First-principles data

second transition state in the aqueous oxidation of the Ge-Sn bond of Ge(OH)3-SnH3 (a cluster model of GeSn) by peracetic acid, 3 further explicit waters, etchant at 1 mol/L, multistep oxidation; at this point: Sn-O forms, Ge-Sn breaks, O-O breaks and 2 H transfers by ωB97M-V/SMD//B3LYP-D4 → Ge-Sn Wiberg bond order (bond to the leaving group) 0.66, intrinsic atomic orbital charge on the central Ge 1.32 e, intrinsic atomic orbital charge on the leaving Sn 0.63 e
reaction MoCp(CO)2(NO)* → MoCp(CO)(NO)* + CO* on Mo(321) precovered with 6.6 CO per nm², 1.67 nm² cell by r²SCAN+rVV10//rev-vdW-DF2 (remark: the same calculation in rev-vdW-DF2 missed its lab check on clean surfaces' barriers; the saddle has no imaginary mode on a rigid slab) → activation barrier from the adsorbed reactant 0.47 eV, energy of the transition state relative to the gas-phase reactant -5.04 eV, energy of the transition state less that on the clean surface, both relative to the gas 1.46 eV
amorphous multicomponent oxide with In, Ga and Zn cations in a mole ratio of 2:1:3, In atom (bonded to 5 O; 2.91 Å from the defect) at interstitial H (charge +1; as a hydroxyl; nearest metals Ga at 2.5 Å, In at 2.5 Å, Ga at 2.8 Å, Zn at 2.9 Å and In at 2.9 Å) by HSE06 on r²SCAN geometries (remark: such values missed their lab check, which had only other elements; a learned potential made the glass; the sign means little, as η is near 1) → quadrupole coupling C_Q of ¹¹⁵In 297 MHz
fluorinated monoclinic HfO$_2$(-111) (restructured, F-bearing) after a surface uptake of 6.1 HF nm⁻², removal of one surface atom as H2O(g), 1.31 nm² cell by rev-vdW-DF2//r²SCAN+rVV10 (remark: not checked against measurements; a rebuilt layer, which a real surface needn't reach; an upper bound) → removal energy (at the easiest site found, with any ligands taken from the surface) 1.22 eV